Simulation summary

Crystal & System & Functional & Remark & Result \\
\hline
amorphous HfO2 with 6.7 OH per nm² & reaction O-H* + Hf(MeCp)2Me(OMe) → O-Hf(MeCp)2(OMe)* + CH4 (Hf(MeCp)2Me(OMe) = methoxo(methyl)bis(methylcyclopentadienyl)hafnium) at a full inhibitor layer of ethanol (bound by EtOH + OH* → C2H5O* + H2O; 5.9 per nm²), less one molecule per cell,, 1.19 nm² cell, gas at 10 Pa & transition-state theory on r²SCAN+rVV10 & not checked against measurements; a spectator ligand has slipped on or left its metal; one patch of a glass that a learned potential made; with estimated vibrations & log10 of the net rate per site in s⁻¹ at 150 °C, for this reaction in the absence of competing ones -23.7; log10 of the net rate per site in s⁻¹ at 250 °C, for this reaction in the absence of competing ones -20.1; log10 of the net rate per site in s⁻¹ at 350 °C, for this reaction in the absence of competing ones -17.6 \\
H/4H-SiC(0001) (one H on every first-layer Si) & reaction Mo(PhEt)2 → Mo(PhEt)* + PhEt (Mo(PhEt)2 = bis(ethylbenzene)molybdenum), at a gas pressure of 10 Pa, in a 0.98 nm² simulation cell & transition-state theory on HSE06-D3(BJ)//r²SCAN+rVV10 & r2SCAN+rVV10 missed its lab check on sticking probabilities; a lower path may exist; crowded by its periodic images; on the hexagonally stacked one of this polytype's two terraces & Arrhenius activation energy at 250 °C, relative to the adsorbed state 2.16 eV; log k (base 10, k in s⁻¹) for the surface reaction from the adsorbed state at 250 °C -7.7 \\
wurtzite-type CoO(0001) surface with a bridging OH coverage of 5.7 nm⁻² (model of the native oxide of Co) & reaction O-H* + Ru(tmm)(CO)3 → O-Ru(CO)3(tmm·H)* (Ru(tmm)(CO)3 = tricarbonyl(trimethylenemethane)ruthenium) at a full inhibitor layer of butylphosphonic acid (bound by BuPO3H2 → PC4H10O3* + H*; 2.8 per nm²), at a gas pressure of 10 Pa, in a 1.40 nm² simulation cell & transition-state theory on rev-vdW-DF2//r²SCAN+rVV10 & not checked against measurements; a higher saddle may lie on the way; a surface atom is drawn up, over an unknown barrier; an unconfirmed saddle; other bonds change too; the true top may be higher; this method nearly closes the oxide's gap; with estimated vibrations & Arrhenius activation energy at 250 °C, relative to the adsorbed state 0.77 eV; log k (base 10, k in s⁻¹) for the surface reaction from the adsorbed state at 250 °C 5.5; log10 of the forward turnover frequency in s⁻¹ at 250 °C, neglecting the reverse reaction -3.9 \\
bare TaN(100) (cubic, distorted) & reaction MoO2(acac)2 → C10H13MoO6* + H* (by C-H scission, with the H going to the surface's N; MoO2(acac)2 = bis(acetylacetonato)dioxomolybdenum), slab cell with a surface area of 1.54 nm² & rev-vdW-DF2//r²SCAN+rVV10 & r2SCAN+rVV10 missed its lab check on barriers; crowded by its periodic images; its electronic state is in doubt; other bonds change too; the ideal slab's distortion is peculiar to this cell & highest barrier measured from an on-path minimum 1.16 eV \\